At the r²SCAN with spin–orbit coupling level, hole carriers in α-GeTe [R3m] (remark: The undoped crystal's own electrons and holes change the coefficient by 10 μV/K or more up to 10¹⁸ per cm³ at 600 K and up to 10¹⁹ at 900 K, and the second set's often at heavier doping and lower temperature too. Those values hang on the gap, and on giving electrons and holes the same relaxation time. r2SCAN usually makes a gap too narrow. HSE06 gives these bands a gap of 0.61 eV) shows a maximum power factor divided by relaxation time at 300 K of 21 ×10¹⁰ W/(m K² s), a maximum power factor divided by relaxation time at 600 K of 64 ×10¹⁰ W/(m K² s) and a maximum power factor divided by relaxation time at 900 K of 120 ×10¹⁰ W/(m K² s).